At the r2SCAN shifted to the HSE06 gap level, RbVO(SO4)2 [P2_12_12_1] shows a refractive index n along [100] at λ = 589 nm of 1.93, a n (E ∥ b, λ = 589 nm) of 1.79 and a refractive index for 589 nm light polarised parallel to the c-axis of 1.84.

At the r2SCAN+rVV10 shifted to the HSE06 gap level, Tl2PbHgBr4 [C2/m] shows a refractive index at 589 nm at 30° to the c axis of 2.49, a principal refractive index at 589 nm (51° from a) of 2.62 and a n (E ∥ b, λ = 589 nm) of 2.69.

At the r2SCAN shifted to the HSE06 gap level, K3Th2NpN6 [C2/m] shows a n(589 nm, E ⊥ ab) of 2.22, a refractive index n along [100] at λ = 589 nm of 2.75 and a n (E ∥ b, λ = 589 nm) of 2.76.

At the r2SCAN+rVV10 shifted to the HSE06 gap level, Rb2KSn2Cl7 [C2/m] shows a refractive index n along [100] at λ = 589 nm of 1.85, a n (E ∥ b, λ = 589 nm) of 1.93 and a n(589 nm, E ⊥ ab) of 1.95.

At the r2SCAN+U shifted to the HSE06 gap level, UNpO4 [R-3m] shows an ordinary index n_o at 589 nm (E ⊥ c) of 2.96 and a refractive index for 589 nm light polarised parallel to the c-axis of 3.35.

According to r2SCAN shifted to the HSE06 gap, Rb2ZnPu3O12 [R-3m] has an ordinary index n_o at 589 nm (E ⊥ c) of 2.36 and a refractive index for 589 nm light polarised parallel to the c-axis of 2.19.

At the r2SCAN shifted to the HSE06 gap level, KAg2(SeO3)2 [P-1] shows a refractive index at 589 nm at 46° to the c axis of 1.46, a principal refractive index at 589 nm (5° from a) of 1.78 and a n (λ = 589 nm, E at 38° to b) of 2.50.

According to r2SCAN+rVV10 shifted to the HSE06 gap, Cs3Cd2Br3Cl4 [Immm] has a refractive index n along [100] at λ = 589 nm of 1.80, a n (E ∥ b, λ = 589 nm) of 1.84 and a refractive index for 589 nm light polarised parallel to the c-axis of 1.83.

According to r2SCAN+U shifted to the HSE06 gap, CrZrNbO6 [P4_2nm] has an ordinary index n_o at 589 nm (E ⊥ c) of 2.25 and a refractive index for 589 nm light polarised parallel to the c-axis of 2.37.

According to r2SCAN+rVV10 shifted to the HSE06 gap, CsNa2VSe4 [I-42m] has an ordinary index n_o at 589 nm (E ⊥ c) of 2.79 and a refractive index for 589 nm light polarised parallel to the c-axis of 2.87.

At the r2SCAN+U+rVV10 shifted to the HSE06 gap level, Fe(H2PO4)2·2H2O [P21/c] shows a refractive index at 589 nm normal to the bc plane of 1.56, a n (E ∥ b, λ = 589 nm) of 1.60 and a refractive index for 589 nm light polarised parallel to the c-axis of 1.62.

According to r2SCAN shifted to the HSE06 gap, orthorhombic copper(II) tantalate [Pmmm] has a refractive index n along [100] at λ = 589 nm of 2.23, a n (E ∥ b, λ = 589 nm) of 2.23 and a refractive index for 589 nm light polarised parallel to the c-axis of 2.12.

According to r2SCAN shifted to the HSE06 gap, NaClO2 [C2/c] has a refractive index at 589 nm at 51° to the c axis of 1.47, a n (E ∥ b, λ = 589 nm) of 1.64 and a principal refractive index at 589 nm (23° from a) of 1.88.

According to r2SCAN+U shifted to the HSE06 gap, LiBaCeBr6 [P-31c] has an ordinary index n_o at 589 nm (E ⊥ c) of 1.69 and a refractive index for 589 nm light polarised parallel to the c-axis of 1.68.

At the r2SCAN shifted to the HSE06 gap with spin–orbit coupling level, Tl3AcAs2O6 [P-3m1] shows an ordinary index n_o at 589 nm (E ⊥ c) of 2.25 and a refractive index for 589 nm light polarised parallel to the c-axis of 2.35.

According to r2SCAN+U shifted to the HSE06 gap, double perovskite Ca2FeOsO6 has a refractive index for 589 nm light polarised parallel to the c-axis of 2.58, a refractive index at 589 nm normal to the bc plane of 2.60 and a n (E ∥ b, λ = 589 nm) of 2.63.

At the r2SCAN+rVV10 shifted to the HSE06 gap level, ZrGeSeS3 [Cmc2_1] shows a refractive index n along [100] at λ = 589 nm of 3.77, a n (E ∥ b, λ = 589 nm) of 2.89 and a refractive index for 589 nm light polarised parallel to the c-axis of 3.47.

According to r2SCAN+U shifted to the HSE06 gap, AgZnNiF6 [C2/c] has a n (E ∥ b, λ = 589 nm) of 1.91, a refractive index at 589 nm at 40° to the c axis of 2.05 and a principal refractive index at 589 nm (38° from a) of 2.09.

According to r2SCAN shifted to the HSE06 gap, SrZnTeO5 [C2/c] has a refractive index at 589 nm at 18° to the c axis of 1.85, a principal refractive index at 589 nm (41° from a) of 1.89 and a n (E ∥ b, λ = 589 nm) of 1.90.

According to r2SCAN shifted to the HSE06 gap with spin–orbit coupling, Cs2BiWO4(PO4) [Ibca] has a refractive index n along [100] at λ = 589 nm of 1.86, a n (E ∥ b, λ = 589 nm) of 1.88 and a refractive index for 589 nm light polarised parallel to the c-axis of 1.83.

At the r2SCAN shifted to the HSE06 gap with spin–orbit coupling level, Tl2AsCl5 [I4mm] shows an ordinary index n_o at 589 nm (E ⊥ c) of 2.26 and a refractive index for 589 nm light polarised parallel to the c-axis of 2.08.

At the r2SCAN+rVV10 shifted to the HSE06 gap level, Y(OH)2I [P21/m] shows a refractive index at 589 nm for light polarized almost perpendicular to the bc plane of 2.02, a n (E ∥ b, λ = 589 nm) of 2.12 and a refractive index at 589 nm at 9° to the c axis of 2.14.

According to r2SCAN+rVV10 shifted to the HSE06 gap, KCeSiS4 [P2_1/m] has a refractive index at 589 nm for light polarized nearly perpendicular to the ab plane of 2.03, a n (E ∥ b, λ = 589 nm) of 2.08 and a principal refractive index at 589 nm (4° from a) of 2.10.

At the r2SCAN+rVV10 shifted to the HSE06 gap level, CsMnSe2 [C2/c] shows a refractive index at 589 nm normal to the bc plane of 1.97, a refractive index at 589 nm nearly normal to the ac plane of 2.71 and a refractive index at 589 nm at 6° to the c axis of 2.94.